Formula, Space group, System, Theory, Remark, Result
SrMgS2O8, #148, -, MGGAC, -, computed largest gap near E_F 7.601 eV; computed ε(lowest unoccupied) − ε(highest occupied) 7.601 eV
ordered MgSiP1.5As0.5, #5, "Sb_As defect, site fraction 1/8", r²SCANh, -, computed largest gap near E_F 1.956 eV; computed ε(lowest unoccupied) − ε(highest occupied) 1.956 eV
InGa2As3, #1, "Sn_In defect, site fraction 1/6", HSE06 hybrid DFT, -, computed largest gap near E_F 0.705 eV; computed ε(lowest unoccupied) − ε(highest occupied) 0.000 eV
Y2O2Te, #139, -, HSE06 hybrid DFT, -, computed largest gap near E_F 1.654 eV; computed ε(lowest unoccupied) − ε(highest occupied) 1.654 eV
beta-NiC2O4, -, "Pt_Ni defect, site fraction 1/4", B1WC, not the ground state, computed largest gap near E_F 1.894 eV; computed ε(lowest unoccupied) − ε(highest occupied) 1.894 eV; total spin moment per cell 6 Bohr magnetons; maximum local spin moment 1.715 Bohr magnetons
SrAlNbO5, #15, -, HISS, -, computed largest gap near E_F 5.487 eV; computed ε(lowest unoccupied) − ε(highest occupied) 5.487 eV
Ga3Al3As2Sb4, Pmm2, "neutral As interstitial, 24-atom cell", HSE06 hybrid DFT, -, computed largest gap near E_F 0.249 eV; computed ε(lowest unoccupied) − ε(highest occupied) 0.000 eV
HfSn4S6Se4, #156, "neutral Va_S defect (site 3 of 6), supercell of 45 atoms", HISS+SOC, -, computed largest gap near E_F 1.140 eV; computed ε(lowest unoccupied) − ε(highest occupied) 1.140 eV